DFT results

Task: estimate the GGA-PBEsol result for the band of the bend of SH bonded to Mo (one mode per cell) at the reacting site after the step O-MoOCl3* + H2S → O-MoOCl2(SH)* + HCl (earlier: MoOCl4 binds at O-H and loses Cl as HCl) on (101) surface of α-cristobalite SiO₂ with 4.9 Q³ silanols/nm² (cell area 1.6 nm²) (remark: not checked against measurements; the product may have lower forms; less sure, as it couples to atoms that were held; rough, from few k-points).
Answer: infrared intensity per cell, sum of the two in-plane polarizations 23 km/mol

Q: What does rev-vdW-DF2 give for the band of the O-H stretch of hydrogen-bonded OH bonded to Si (one mode per cell) at the reacting site before the step O-H* + O-MoO2Cl* → (O)2MoO2* + HCl (earlier: MoO2Cl2 binds at O-H and loses Cl as HCl) on Si(100)-(2×1), with one OH and one H on each dimer, and every OH on the same side of the row (1.2 nm² cell) (remark: not checked against measurements)?
A: The infrared band strength per cell for out-of-plane polarisation is 66 km/mol.

Q: What does GGA-PBEsol give for the band of the rock of AsH2 bonded to Si (one mode per cell) at the reacting site after the step AsH3(g) → AsH2* + H* (at the two atoms of one dimer (bare Si and bare Si)) on clean Si₀.₇₅Ge₀.₂₅(001)-(2×1) surface (cell area 2.4 nm²) (remark: not checked against measurements; the product may have lower forms; rough, from few k-points)?
A: The infrared intensity per cell, sum of the two in-plane polarizations is 77 km/mol.

Task: estimate the r2SCAN+rVV10 result for the band of the up-and-down vibration of H bonded to three Mo (mixed with the in-plane vibration of H bonded to three Mo; one mode per cell) at the reacting site after the step NMe2* → MeN=CH2* + H* (earlier: NMe2 is adsorbed alone) on bare Mo(110) (1.1 nm² cell) (remark: not checked against measurements; the product may have lower forms).
Answer: infrared band strength per cell for out-of-plane polarisation 0.8 km/mol

Q: What does HSE06-D3(BJ) give for the band of the rock of CH3 bonded to Si (the highest in wavenumber of 3 such; 3 modes per cell) at the reacting site after the step N-H* + SiMe3(NMe2) → N-SiMe3* + HNMe2 on β-Si₃N₄(10-10) functionalized with NH₂ at 4.5/nm² and NH at 4.5/nm² (cell area 1.3 nm²) (remark: not checked against measurements; the product may have lower forms)?
A: The infrared band strength per cell for out-of-plane polarisation is 55 km/mol.

Q: What does GGA-PBEsol give for the band of the Si-H stretch of SiH bonded to three Ir (one mode per cell) at the reacting site after the step SiH3* → SiH2* + H* (earlier: SiH4 dissociates at its bond to H) on bare (111)-oriented Ir (cell area 1.0 nm²) (remark: not checked against measurements; one H had left the Si atom beforehand, which the equation doesn't show; the product may have lower forms)?
A: The infrared band strength per cell for out-of-plane polarisation is 22 km/mol.

Task: estimate the GGA-PBEsol result for the band of the antisymmetric Al-O stretch of OH bonded to two Al (one mode per cell) at the reacting site after the step O-H* + O-HfCl3* → (O)2HfCl2* + HCl (earlier: HfCl4 binds at O-H and loses Cl as HCl) on (0001)-oriented α-Al₂O₃ with a hydroxylated surface (15.3 bridging OH sites/nm²) (cell area 1.4 nm²) (remark: not checked against measurements; the product may have lower forms; less sure, as it couples to atoms that were held; rough, from few k-points).
Answer: infrared intensity per cell, sum of the two in-plane polarizations 670 km/mol

Task: estimate the rev-vdW-DF2 result for the band of the Ge-S stretch of SH bonded to Ge (3 modes per cell) at the reacting site before the step S-H* + Hf(NMe2)4 → S-Hf(NMe2)3* + HNMe2 on (2×1)-reconstructed Ge(100) surface with each dimer capped by one SH and one H and all SH on the same side of the row (cell area 1.3 nm²) (remark: not checked against measurements).
Answer: infrared band strength per cell for out-of-plane polarisation 14 km/mol